{"formula": "trigonal Mo3W4Nb2", "sg": "P-3m1, no. 164", "xc": "PBEsol", "volume [Å³/atom]": 15.9}
{"formula": "VRh", "sg": "P4/mmm", "case": "(110) surface, 9.5 Å film", "xc": "PBEsol", "density of states within about 0.2 eV of the Fermi level [states/eV per atom]": 1.136}
{"formula": "orthorhombic ordered AlP0.625Sb0.375", "sg": "Amm2, no. 38", "case": "point defect V_P⁰ (site 1 of 4), calculated in a cell of 32 atoms", "xc": "r²SCAN", "net spin moment of the cell [μB]": 1, "largest spin moment on one atom [μB]": 0.115}
{"formula": "VSn2O6", "sg": "C2/m", "xc": "LDA", "remark": "doubtful: it includes the strain energy of another functional's geometry", "energy of mixing from SnO2 and VO2 in the C2/m structure [meV/atom]": 64.40}